Hf1 Ir2 Sc1 (100) (space group #139), 6.6 Å film / HSE (remark: doubtful: it includes the strain energy of another functional's geometry) / surface energy per unit area: 2.09 J m⁻²
Pt3 Si4 Zr2 (110) (space group #64), 5.1 Å film / LDA (remark: doubtful: it includes the strain energy of another functional's geometry) / surface energy per unit area: 1.91 J m⁻²
Hg1 S1 Te4 Zn4 (100) (space group #44), 6.4 Å film / r²SCAN / surface energy per unit area: 0.32 J m⁻²
avogadrite (KBF4) (space group Pnma), (010) surface, 8.2 Å film / r²SCAN / surface energy per unit area: 0.23 J m⁻²
Ir4 Ru1 (110) (space group #87), 12.8 Å film / MACE-MPA-0 (machine-learned potential) / surface energy per unit area: 3.11 J m⁻²
Au5 Ta1 (100) (space group #12), 11.9 Å film / HSE (remark: doubtful: it includes the strain energy of another functional's geometry) / surface energy per unit area: 0.90 J m⁻²
Au1 Si2 Y2 (100) (space group #127), 13.6 Å film / BLYP (remark: doubtful: it includes the strain energy of another functional's geometry) / surface energy per unit area: 0.84 J m⁻²
Ag1 P1 Rb2 S4 (001) (space group #2), 10.1 Å film / PET-OMAD-S (machine-learned potential) / surface energy per unit area: 0.14 J m⁻²